First-principles data

r2SCAN meta-GGA run on inverse spinel MgGa2O4 (Imma) finished: atomic volume = 10.1 Å³ per atom
r2SCAN meta-GGA run on rhombohedral HgMnS2 (R3m, #160) finished: calculated direct band gap = 0.93 eV
r2SCAN meta-GGA run on rhombohedral Zn5O4 (R-3m, #166) finished: magnetic moment = 0.00 Bohr magnetons per atom
r2SCAN meta-GGA run on monoclinic PtSc2O5 (Cc, #9), non-spin-polarized finished: calculated direct band gap = 1.43 eV
r2SCAN meta-GGA run on MAX-phase Mn2GaC finished: G-modulus = 97 GPa, Young's modulus E = 243 GPa
r2SCAN meta-GGA run on orthorhombic Sr3SnOS4 (Cmc21, #36) finished: volumetric mass density = 3.95 g/cm3, energy above the lowest-energy combination of other phases = 41 meV/atom, cohesive energy = 4.60 eV/atom
r2SCAN meta-GGA run on orthorhombic FeIr5 (Cmmm, #65), (111)-oriented surface finished: electron work function = 4.92 eV
HSE06 hybrid DFT run on monoclinic Zr7CN8 (C2/m, #12) finished: calculated direct band gap = 1.16 eV
r2SCAN meta-GGA run on monoclinic Ca4C3 (C2/m, #12) finished: volumetric mass density = 2.13 g/cm3, energy above the lowest-energy combination of other phases = 132 meV/atom, cohesive energy = 4.52 eV/atom, D(E_F) = 0.36 per eV per atom
r2SCAN meta-GGA run on monoclinic Mg3Ru2In5 (Cm, #8) finished: heat of formation = -0.16 eV/atom
r2SCAN+rVV10 run on trigonal CdZnSnBiSbTe (P3m1, #156), (11-20)-oriented surface finished: surface energy per unit area = 0.48 J/m^2
r2SCAN meta-GGA run on monoclinic ScHf2TiFe4Sn4 (Pm, #6) finished: magnetic moment = 0.01 Bohr magnetons per atom
r2SCAN meta-GGA run on SrSO4 (Pbcn) finished: volumetric mass density = 3.77 g/cm3, cohesive energy = 5.09 eV/atom [lab value: SrSO4 (celestite, Pnma): density 3.972 g/cm³ (single crystal, 298 K)]
r2SCAN meta-GGA run on triclinic Cu2RuO4 (P-1, #2) finished: volumetric mass density = 6.79 g/cm3, energy above the lowest-energy combination of other phases = 51 meV/atom, cohesive energy = 4.54 eV/atom, D(E_F) = 0.17 per eV per atom
r2SCAN+rVV10 run on BiIn3Te6 (P-1) finished: atomic volume = 36.2 Å³ per atom
r2SCAN meta-GGA run on tetragonal ScZrTiFe6 (I-4m2, #119) finished: bulk modulus B_0 = 134 GPa